Within GGA-PBEsol, IrSiSe (P21/c, no. 14) is found to have an elastic Debye temperature θ_D of 394.9 K. RhCuScSi2 (I-4m2, no. 119) was studied in GGA-PBEsol, where its stiffness matrix element C33 equals 258.3 GPa, its stiffness matrix element C44 equals 68.73 GPa, its Poisson's ratio from the Hill-averaged bulk and shear moduli equals 0.335, its isotropic aggregate V_P equals 6.155 km/s, its polycrystalline transverse sound velocity equals 3.069 km/s and its elastic Debye temperature θ_D equals 418.5 K. chalcopyrite SnZnAs2 (-1.6% uniaxial strain along [001]) was studied in GGA-PBEsol (remark: doubtful: differences from other cells or methods may come from unequal k-meshes, smearings or other settings), where its wavenumber of the lowest-lying optical phonon at the Brillouin zone centre (negative if imaginary) equals 58.07 cm⁻¹. HfTa2B6 (P6/mmm, no. 191) (on the lattice of Ta2NbB6) was studied in mBEEF, where its near-Fermi-level density of states (DOS, window half-width ≈ 0.2 eV) equals 0.237 states/eV per atom.